DFT results

| Compound | Case | Method | Result |
|---|---|---|---|
| third transition state in the aqueous oxidation of the Ge-Si bond of Ge(SiH3)(OH)2-SiH3 (a cluster model of SiGe) by H2O2 with H3O⁺ | 3 further explicit waters, etchant at 1 mol/L, its parts already together, multistep oxidation; at this point: Ge-O forms, O-O breaks and 2 H transfers | ωB97M-V/SMD//B3LYP-D4 | Wiberg bond index of the Ge–Si bond to the leaving group 0.11; intrinsic atomic orbital (IAO) charge on the Ge center 0.53 e; intrinsic atomic orbital (IAO) charge of the departing silicon 0.96 e; Wiberg bond index of the forming Ge–O bond 0.38 |
| intermediate in the aqueous oxidation of the Ge-Si bond of GeH2(OH)-SiH3 (a cluster model of SiGe) by peracetic acid | 3 further explicit waters, etchant at 1 mol/L, multistep oxidation; at this point: with the bond whole | ωB97M-V/SMD//B3LYP-D4 | Wiberg bond index of the Ge–Si bond to the leaving group 0.88; intrinsic atomic orbital (IAO) charge on the Ge center 0.54 e; intrinsic atomic orbital (IAO) charge of the departing silicon 0.60 e |
| first transition state (TS1) in the aqueous reaction of H2O with GeH2(SiH3)-SiH3 (SiGe model cluster, Ge-Si bond cleavage) | 3 further explicit waters, in pure water, direct path with no adduct; at this point: Ge-O forms and Ge-Si breaks | ωB97M-V/SMD//B3LYP-D4 | Wiberg bond index of the Ge–Si bond to the leaving group 0.11; intrinsic atomic orbital (IAO) charge on the Ge center 0.58 e; intrinsic atomic orbital (IAO) charge of the departing silicon -0.28 e; Wiberg bond index of the forming Ge–O bond 0.51 |
| third transition state in the aqueous oxidation of the Ge-Si bond of Ge(OSiH3)2(SiH3)-SiH3 (a cluster model of SiGe under its native oxide) by peracetic acid | 3 further explicit waters, etchant at 1 mol/L, multistep oxidation; at this point: Ge-O forms, Ge-Si breaks, O-O breaks and H transfer | ωB97M-V/SMD//B3LYP-D4 | Wiberg bond index of the Ge–Si bond to the leaving group 0.64; intrinsic atomic orbital (IAO) charge on the Ge center 0.73 e; intrinsic atomic orbital (IAO) charge of the departing silicon 0.70 e; Wiberg bond index of the forming Ge–O bond 0.14 |
| the second transition state in the aqueous cleavage of the Ge-Si bond of GeH(SiH3)(OH)-SiH3 (a cluster model of SiGe) by HF | 3 further explicit waters, etchant at 1 mol/L, associative path; at this point: Ge-Si breaks and 2 H transfers | ωB97M-V/SMD//B3LYP-D4 | Wiberg bond index of the Ge–Si bond to the leaving group 0.04; intrinsic atomic orbital (IAO) charge on the Ge center 1.06 e; intrinsic atomic orbital (IAO) charge of the departing silicon -0.18 e |
| the first transition state in the aqueous oxidation of the Ge-Si bond of Ge(SiH3)(OH)2-SiH3 (a cluster model of SiGe) by ClO⁻ | 3 further explicit waters, etchant at 1 mol/L, multistep oxidation; at this point: Si-O forms | ωB97M-V/SMD//B3LYP-D4 | Wiberg bond index of the Ge–Si bond to the leaving group 0.91; intrinsic atomic orbital (IAO) charge on the Ge center 0.83 e; intrinsic atomic orbital (IAO) charge of the departing silicon 0.46 e |
| first intermediate in the aqueous cleavage of the Ge-Si bond of Ge(SiH3)(OH)2-SiH3 (a cluster model of SiGe) by F⁻ | no further explicit waters, etchant at 1 mol/L, associative path; at this point: adduct | ωB97M-V/SMD//B3LYP-D4 | Wiberg bond index of the Ge–Si bond to the leaving group 0.93; intrinsic atomic orbital (IAO) charge on the Ge center 0.92 e; intrinsic atomic orbital (IAO) charge of the departing silicon 0.40 e; WBI of the newly formed Ge–F bond 0.28 |
| the second transition state in the aqueous oxidation of the Ge-Si bond of Ge(SiH3)2(OH)-SiH3 (a cluster model of SiGe) by H2O2 | 3 further explicit waters, etchant at 1 mol/L, multistep oxidation; at this point: Ge-Si breaks | ωB97M-V/SMD//B3LYP-D4 | Wiberg bond index of the Ge–Si bond to the leaving group 0.57; intrinsic atomic orbital (IAO) charge on the Ge center 0.10 e; intrinsic atomic orbital (IAO) charge of the departing silicon 0.77 e |
| second transition state in the aqueous cleavage of the Ge-Si bond of Ge(OSiH3)(SiH3)2-SiH3 (a cluster model of SiGe under its native oxide) by F⁻ | 3 further explicit waters, etchant at 1 mol/L, associative path; at this point: Ge-O forms and Ge-Si breaks | ωB97M-V/SMD//B3LYP-D4 | Wiberg bond index of the Ge–Si bond to the leaving group 0.25; intrinsic atomic orbital (IAO) charge on the Ge center 0.79 e; intrinsic atomic orbital (IAO) charge of the departing silicon -0.22 e; Wiberg bond index of the forming Ge–O bond 0.07 |
| second transition state in the aqueous oxidation of the Ge-Si bond of Ge(SiH3)2(OH)-SiH3 (a cluster model of SiGe) by HO2⁻ | 3 further explicit waters, etchant at 1 mol/L, multistep oxidation; at this point: Ge-Si breaks | ωB97M-V/SMD//B3LYP-D4 | Wiberg bond index of the Ge–Si bond to the leaving group 0.25; intrinsic atomic orbital (IAO) charge on the Ge center 0.05 e; intrinsic atomic orbital (IAO) charge of the departing silicon 0.89 e |
| second transition state in the aqueous oxidation of the Ge-Si bond of Ge(OH)3-SiH3 (a cluster model of SiGe) by peracetic acid | 3 further explicit waters, etchant at 1 mol/L, multistep oxidation; at this point: H transfer | ωB97M-V/SMD//B3LYP-D4 | Wiberg bond index of the Ge–Si bond to the leaving group 0.82; intrinsic atomic orbital (IAO) charge on the Ge center 1.24 e; intrinsic atomic orbital (IAO) charge of the departing silicon 0.61 e |
| the second transition state in the aqueous oxidation of the Ge-Si bond of Ge(SiH3)(OH)2-SiH3 (a cluster model of SiGe) by HO2⁻ | 6 further explicit waters, etchant at 1 mol/L, multistep oxidation; at this point: Ge-O forms, Ge-Si breaks, O-O breaks and H transfer | ωB97M-V/SMD//B3LYP-D4 | Wiberg bond index of the Ge–Si bond to the leaving group 0.43; intrinsic atomic orbital (IAO) charge on the Ge center 0.59 e; intrinsic atomic orbital (IAO) charge of the departing silicon 0.81 e; Wiberg bond index of the forming Ge–O bond 0.12 |
| second intermediate in the aqueous oxidation of the Ge-Si bond of Ge(OH)2F-SiH3 (a cluster model of SiGe) by HO2⁻ | 3 further explicit waters, etchant at 1 mol/L, multistep oxidation; at this point: with the bond whole | ωB97M-V/SMD//B3LYP-D4 | Wiberg bond index of the Ge–Si bond to the leaving group 0.79; intrinsic atomic orbital (IAO) charge on the Ge center 1.26 e; intrinsic atomic orbital (IAO) charge of the departing silicon 0.61 e |
| transition state in the aqueous cleavage of the Ge-Si bond of Ge(OSiH3)(SiH3)2-SiH3 (a cluster model of SiGe under its native oxide) by water | 3 further explicit waters, in pure water, direct path with no adduct; at this point: Ge-O forms, Ge-Si breaks and H transfer | ωB97M-V/SMD//B3LYP-D4 | Wiberg bond index of the Ge–Si bond to the leaving group 0.08; intrinsic atomic orbital (IAO) charge on the Ge center 0.78 e; intrinsic atomic orbital (IAO) charge of the departing silicon -0.18 e; Wiberg bond index of the forming Ge–O bond 0.56 |
| first transition state in the aqueous oxidation of the Ge-Si bond of Ge(SiH3)(OH)2-SiH3 (a cluster model of SiGe) by H2O2 | 2 further explicit waters, etchant at 1 mol/L, multistep oxidation; at this point: Si-O forms and 2 H transfers | ωB97M-V/SMD//B3LYP-D4 | Wiberg bond index of the Ge–Si bond to the leaving group 0.87; intrinsic atomic orbital (IAO) charge on the Ge center 0.79 e; intrinsic atomic orbital (IAO) charge of the departing silicon 0.56 e |
| first transition state in the aqueous oxidation of the Ge-Si bond of Ge(SiH3)(OH)2-SiH3 (a cluster model of SiGe) by HO2⁻ | 6 further explicit waters, etchant at 1 mol/L, multistep oxidation; at this point: Si-O forms | ωB97M-V/SMD//B3LYP-D4 | Wiberg bond index of the Ge–Si bond to the leaving group 0.93; intrinsic atomic orbital (IAO) charge on the Ge center 0.83 e; intrinsic atomic orbital (IAO) charge of the departing silicon 0.45 e |
| second activated complex formed as water breaks the Ge–Si bond of Ge(OH)3-SiH3 (a cluster mimicking SiGe) in an aqueous medium | 3 further explicit waters, in pure water, associative path; at this point: Ge-Si breaks | ωB97M-V/SMD//B3LYP-D4 | Wiberg bond index of the Ge–Si bond to the leaving group 0.08; intrinsic atomic orbital (IAO) charge on the Ge center 1.76 e; intrinsic atomic orbital (IAO) charge of the departing silicon -0.29 e |
| second intermediate in the aqueous cleavage of the Ge-Si bond of Ge(SiH3)(OH)2-SiH3 (a cluster model of SiGe) by HF2⁻ with NH4⁺ | 3 further explicit waters, etchant at 1 mol/L, its parts already together, associative path; at this point: with the bond broken and a new group on the center | ωB97M-V/SMD//B3LYP-D4 | Wiberg bond index of the Ge–Si bond to the leaving group 0.03; intrinsic atomic orbital (IAO) charge on the Ge center 1.34 e; intrinsic atomic orbital (IAO) charge of the departing silicon -0.27 e; WBI of the newly formed Ge–F bond 0.58 |
| intermediate in the aqueous cleavage of the Ge-Si bond of Ge(OSiH3)2(SiH3)-SiH3 (a cluster model of SiGe under its native oxide) by HF | 3 further explicit waters, etchant at 1 mol/L, associative path; at this point: adduct | ωB97M-V/SMD//B3LYP-D4 | Wiberg bond index of the Ge–Si bond to the leaving group 0.94; intrinsic atomic orbital (IAO) charge on the Ge center 0.85 e; intrinsic atomic orbital (IAO) charge of the departing silicon 0.44 e; WBI of the newly formed Ge–F bond 0.26 |
| first intermediate in the cleavage of the Ge–Si bond of the SiGe cluster model Ge(SiH3)(OH)2-SiH3 by OH⁻ in water | 3 further explicit waters, etchant at 1 mol/L, associative path; at this point: adduct | ωB97M-V/SMD//B3LYP-D4 | Wiberg bond index of the Ge–Si bond to the leaving group 0.93; intrinsic atomic orbital (IAO) charge on the Ge center 0.87 e; intrinsic atomic orbital (IAO) charge of the departing silicon 0.39 e |
| aqueous Ge(OSiH3)3-SiH3 | before any attack on the bond shown by the dash | ωB97M-V/SMD//B3LYP-D4 | Wiberg bond index of the Ge–Si bond to the leaving group 0.91; intrinsic atomic orbital (IAO) charge on the Ge center 1.32 e; intrinsic atomic orbital (IAO) charge of the departing silicon 0.48 e; orbital energy of the HOMO -10.519 eV; LUMO energy level (E_LUMO, potentially a diffuse state) 0.756 eV |
| the first intermediate in the aqueous cleavage of the Ge-Si bond of Ge(SiH3)(OH)2-SiH3 (a cluster model of SiGe) by HF2⁻ | 1 further explicit water, etchant at 1 mol/L, associative path; at this point: adduct | ωB97M-V/SMD//B3LYP-D4 | Wiberg bond index of the Ge–Si bond to the leaving group 0.93; intrinsic atomic orbital (IAO) charge on the Ge center 0.89 e; intrinsic atomic orbital (IAO) charge of the departing silicon 0.41 e; WBI of the newly formed Ge–F bond 0.28 |
| first intermediate in the aqueous cleavage of the Ge-Si bond of Ge(SiH3)(OH)2-SiH3 (a cluster model of SiGe) by HF with H3O⁺ | 3 further explicit waters, etchant at 1 mol/L, its parts already together, associative path; at this point: adduct | ωB97M-V/SMD//B3LYP-D4 | Wiberg bond index of the Ge–Si bond to the leaving group 0.94; intrinsic atomic orbital (IAO) charge on the Ge center 0.89 e; intrinsic atomic orbital (IAO) charge of the departing silicon 0.43 e; WBI of the newly formed Ge–F bond 0.52 |
| the transition state in the aqueous cleavage of the Ge-Si bond of GeH(SiH3)2-SiH3 (a cluster model of SiGe) by HF2⁻ | 3 further explicit waters, etchant at 1 mol/L, direct path with no adduct; at this point: Si-F forms, Ge-F forms, Ge-Si breaks and H transfer | ωB97M-V/SMD//B3LYP-D4 | Wiberg bond index of the Ge–Si bond to the leaving group 0.20; intrinsic atomic orbital (IAO) charge on the Ge center 0.43 e; intrinsic atomic orbital (IAO) charge of the departing silicon -0.02 e; Wiberg bond index of the forming Ge–F bond 0.46 |
| the second transition state in the aqueous cleavage of the Ge-Si bond of GeH(OH)2-SiH3 (a cluster model of SiGe) by HF | 3 further explicit waters, etchant at 1 mol/L, associative path; at this point: Ge-Si breaks | ωB97M-V/SMD//B3LYP-D4 | Wiberg bond index of the Ge–Si bond to the leaving group 0.09; intrinsic atomic orbital (IAO) charge on the Ge center 1.53 e; intrinsic atomic orbital (IAO) charge of the departing silicon -0.29 e |
| the first transition state in the aqueous oxidation of the Ge-Si bond of Ge(SiH3)(OH)2-SiH3 (a cluster model of SiGe) by peracetic acid with HF | 3 further explicit waters, etchant at 1 mol/L, its parts already together, multistep oxidation; at this point: Si-O forms | ωB97M-V/SMD//B3LYP-D4 | Wiberg bond index of the Ge–Si bond to the leaving group 0.94; intrinsic atomic orbital (IAO) charge on the Ge center 0.81 e; intrinsic atomic orbital (IAO) charge of the departing silicon 0.50 e |
| first transition state in the aqueous oxidation of the Ge-Si bond of Ge(OSiH3)2(SiH3)-SiH3 (a cluster model of SiGe under its native oxide) by peracetic acid | 3 further explicit waters, etchant at 1 mol/L, multistep oxidation; at this point: Ge-O forms and 3 H transfers | ωB97M-V/SMD//B3LYP-D4 | Wiberg bond index of the Ge–Si bond to the leaving group 0.93; intrinsic atomic orbital (IAO) charge on the Ge center 0.82 e; intrinsic atomic orbital (IAO) charge of the departing silicon 0.44 e; Wiberg bond index of the forming Ge–O bond 0.22 |
| first intermediate in the aqueous cleavage of the Ge-Si bond of Ge(OH)2F-SiH3 (a cluster model of SiGe) by water | 3 further explicit waters, in pure water, associative path; at this point: adduct | ωB97M-V/SMD//B3LYP-D4 | Wiberg bond index of the Ge–Si bond to the leaving group 0.91; intrinsic atomic orbital (IAO) charge on the Ge center 1.34 e; intrinsic atomic orbital (IAO) charge of the departing silicon 0.40 e |
| the intermediate in the aqueous oxidation of the Ge-Si bond of GeH(GeH3)2-SiH3 (a cluster model of SiGe) by H2O2 | 3 further explicit waters, etchant at 1 mol/L, multistep oxidation; at this point: with the bond whole | ωB97M-V/SMD//B3LYP-D4 | Wiberg bond index of the Ge–Si bond to the leaving group 0.91; intrinsic atomic orbital (IAO) charge on the Ge center -0.06 e; intrinsic atomic orbital (IAO) charge of the departing silicon 0.56 e |
| IM2 (aqueous Ge–Si cleavage by HF2⁻, Ge(OH)2F-SiH3 cluster model of SiGe) | 3 further explicit waters, etchant at 1 mol/L, associative path; at this point: adduct | ωB97M-V/SMD//B3LYP-D4 | Wiberg bond index of the Ge–Si bond to the leaving group 0.89; intrinsic atomic orbital (IAO) charge on the Ge center 1.42 e; intrinsic atomic orbital (IAO) charge of the departing silicon 0.36 e |
| third transition state in the aqueous cleavage of the Ge-Si bond of GeHF2-SiH3 (a cluster model of SiGe) by F⁻ | 3 further explicit waters, etchant at 1 mol/L, associative path; at this point: Ge-Si breaks | ωB97M-V/SMD//B3LYP-D4 | Wiberg bond index of the Ge–Si bond to the leaving group 0.14; intrinsic atomic orbital (IAO) charge on the Ge center 1.56 e; intrinsic atomic orbital (IAO) charge of the departing silicon -0.27 e |
| the intermediate in the aqueous oxidation of the Ge-Si bond of GeH2(OH)-SiH3 (a cluster model of SiGe) by HO2⁻ | 3 further explicit waters, etchant at 1 mol/L, multistep oxidation; at this point: with the bond whole | ωB97M-V/SMD//B3LYP-D4 | Wiberg bond index of the Ge–Si bond to the leaving group 0.92; intrinsic atomic orbital (IAO) charge on the Ge center 0.57 e; intrinsic atomic orbital (IAO) charge of the departing silicon 0.54 e |